- GaBeCuSe3 [Cc, #9]: r²SCAN+rVV10 volume 20.0 Å³/atom
- magnesium indium selenide [I-4, #82]: r²SCAN+rVV10 shear modulus 16 GPa, Young's modulus 42 GPa